DFT-PBEsol predicts that a neutral P vacancy (site 1 of 3) in tungsten phosphide (W$_2$P$_3$) (space group C2/m, #12) (W-rich environment, 30 atoms per supercell) has an energy of formation of 2.76 eV.
BEEF-vdW gives a neutral Ti vacancy in Sr3Ti2AlO9 (space group P-3m1) (45-atom cell, from the pure elements) (remark: doubtful: it includes the strain energy of another functional's geometry) an energy of formation of 15.18 eV.
rev-vdW-DF2 gives a neutral Se vacancy (site 6 of 7) in Sn$_2$Ge$_2$SSe$_7$ (space group P3m1, #156) (vs. pure elements, 36 atoms/cell) an energy of formation of 1.02 eV.
rSCAN predicts that a neutral P self-interstitial in ordered GaP$_{0.875}$As$_{0.125}$ (space group Fmm2, #42) (vs. pure elements, 32 atoms/cell) (remark: doubtful: it includes the strain energy of another functional's geometry) has an energy of formation of 4.13 eV.
DFT-HSE06 gives a neutral O vacancy in yttrium oxide (Y$_3$O) (space group P6$_3$22, #182) (Y-rich environment, 24 atoms per supercell) (remark: doubtful: it includes the strain energy of another functional's geometry) an energy of formation of -0.04 eV.
optPBE-vdW predicts that a neutral interstitial Cu atom in brownmillerite Sr$_2$MnGaO$_5$ (vs. pure elements, 36 atoms/cell) (remark: doubtful: it includes the strain energy of another functional's geometry) has an energy of formation of 2.65 eV.
DFT-r2SCAN gives a neutral As vacancy (site 3 of 3) in Al$_7$As$_5$Sb$_2$ (space group Cm, #8) (vs. pure elements, 28 atoms/cell) an energy of formation of 4.17 eV.
DFT (LDA) gives neutral antisite Sn on the Te sublattice (site 3 of 4) in Sn$_2$GeSeTe$_2$ (space group P3m1, #156) (vs. pure elements, 48 atoms/cell) (remark: doubtful: it includes the strain energy of another functional's geometry) an energy of formation of 1.53 eV.
OFR2 gives a neutral C vacancy (site 2 of 2) in hafnium niobium aluminum carbide (Hf$_4$Nb$_2$Al$_3$C$_3$) (space group C2/c, #15) (vs. pure elements, 24 atoms/cell) (remark: doubtful: it includes the strain energy of another functional's geometry) an energy of formation of 3.53 eV.
DFT-PBEsol predicts that a neutral Sb vacancy (site 1 of 3) in In$_5$PAsSb$_3$ (space group Imm2, #44) (vs. pure elements, 30 atoms/cell) has an energy of formation of 2.04 eV.
OFR2 predicts that a neutral O vacancy in barium iridium platinum oxide (BaIrPtO$_6$) (space group P312, #149) (vs. pure elements, 27 atoms/cell) (remark: doubtful: it includes the strain energy of another functional's geometry) has an energy of formation of 2.43 eV.
DFT-PBEsol predicts that a neutral Fe vacancy (site 1 of 5) in iron aluminum silicide (Fe$_{14}$AlSi) (space group P4/mmm, #123) (vs. pure elements, 32 atoms/cell) has an energy of formation of 2.40 eV.
rVV10 predicts that a neutral Pb vacancy in Pb$_2$HgS$_2$I$_2$ (space group C2/m, #12) (vs. pure elements, 35 atoms/cell) (remark: doubtful) has an energy of formation of 3.42 eV.
PET-OMAD-S (machine-learned potential) predicts that neutral antisite Ru on the Zr sublattice (14-fold site) in zirconium ruthenium telluride (Zr$_6$RuTe$_2$) (space group P31m, #157) (vs. pure elements, 27 atoms/cell) has an energy of formation of 1.52 eV.
MS-PBEl predicts that a neutral Pt vacancy in PtAlO4 (space group I41md) (24-atom cell, from the pure elements) (remark: doubtful: it includes the strain energy of another functional's geometry) has an energy of formation of 7.69 eV.
DFT-PBEsol gives a neutral B interstitial in MgLa2CBi (space group P4/mmm) (40-atom cell, from the pure elements) (remark: doubtful) an energy of formation of 2.26 eV.
HSE06+D3(BJ) gives a neutral Pt vacancy (next to 5 S and 1 Se) in ordered PtS$_{1.5}$Se$_{0.5}$ (space group Pm, #6) (vs. pure elements, 24 atoms/cell) (remark: doubtful: it includes the strain energy of another functional's geometry) an energy of formation of 4.74 eV.
DFT-HSE06 gives a neutral Ti vacancy in ZrTiAs$_2$Te$_2$ (space group Imm2, #44) (vs. pure elements, 30 atoms/cell) (remark: doubtful: it includes the strain energy of another functional's geometry) an energy of formation of 4.83 eV.
DFT (LDA) gives a neutral interstitial H atom in titanium iridium germanide (Ti$_2$IrGe$_2$) (space group P4/mnc, #128) (vs. pure elements, 40 atoms/cell) (remark: doubtful: it includes the strain energy of another functional's geometry) an energy of formation of -0.48 eV.
PET-OMAD-S (machine-learned potential) predicts that a neutral La vacancy in La2Cu2GeSn (space group P-6m2) (24-atom cell, from the pure elements) has an energy of formation of 2.98 eV.
DFT-HSE06 gives neutral antisite In on the Ga sublattice (site 3 of 3) in indium gallium aluminum nitride (In$_3$Ga$_3$Al$_2$N$_8$) (space group Pm, #6) (vs. pure elements, 32 atoms/cell) (remark: doubtful: it includes the strain energy of another functional's geometry) an energy of formation of 1.28 eV.
vdW-DF-cx predicts that neutral antisite S on the Pb sublattice (site 2 of 3) in magnesium lead sulfide (Mg$_2$Pb$_5$S$_7$) (space group C2/m, #12) (vs. pure elements, 42 atoms/cell) (remark: doubtful: it includes the strain energy of another functional's geometry) has an energy of formation of 2.72 eV.
MACE-MPA-0 (machine-learned potential) gives neutral antisite Hf on the Mg sublattice (site 2 of 2) in Mg-Hf-Zr compound Mg$_3$HfZr$_{12}$ (space group P4/mmm, #123) (vs. pure elements, 32 atoms/cell) an energy of formation of 0.11 eV.
r²SCAN+rVV10 predicts that a neutral P vacancy in BaCuPS$_4$ (space group I$\bar{4}$, #82) (vs. pure elements, 28 atoms/cell) has an energy of formation of 1.85 eV.
rev-vdW-DF2 predicts that a neutral Cl vacancy (site 2 of 2) in technetium chloride (TcCl$_3$) (space group C2/m, #12) (Cl-rich environment, 32 atoms per supercell) (remark: doubtful: it includes the strain energy of another functional's geometry) has an energy of formation of 2.94 eV.
DFT-PBEsol gives neutral antisite In on the La sublattice (14-fold site) in lanthanum indium antimonide (La$_{10}$In$_3$Sb$_3$) (space group P$\bar{6}$2m, #189) (vs. pure elements, 32 atoms/cell) an energy of formation of 0.55 eV.
r²SCAN+SOC predicts that a neutral P vacancy in Sr4SnP (space group P4/mmm) (24-atom cell, from the pure elements) (remark: doubtful: it includes the strain energy of another functional's geometry) has an energy of formation of 4.08 eV.
DFT-r2SCAN predicts that a neutral In vacancy in Hf5In3 (space group P63/mcm) (32-atom cell, In-rich) has an energy of formation of 3.14 eV.
DFT-PBEsol predicts that a neutral N vacancy (site 4 of 7) in scandium indium aluminum nitride (Sc$_4$In$_2$AlN$_7$) (space group Imm2, #44) (vs. pure elements, 28 atoms/cell) has an energy of formation of 2.90 eV.
DFT-r2SCAN gives a neutral N self-interstitial in barium beryllium nitride (BaBe$_2$N$_2$) (space group I4/mcm, #140) (vs. pure elements, 30 atoms/cell) an energy of formation of 1.75 eV.
DFT-PBEsol gives a neutral H interstitial in WMo3 (space group Pm-3n) (32-atom cell, W-rich) an energy of formation of 0.09 eV.
DFT-HSE06 gives a neutral interstitial H atom in KCdSbCl$_6$ (space group P312, #149) (vs. pure elements, 27 atoms/cell) an energy of formation of 1.44 eV.